Calculated properties

DFT-HSE06 predicts that Ba₆MoO₁₈W₃ [R3, #146] has an alloy formation enthalpy from the R3̄c parent compounds Ba₃W₂O₉ and Ba₃Mo₂O₉ of -0.658 meV atom⁻¹.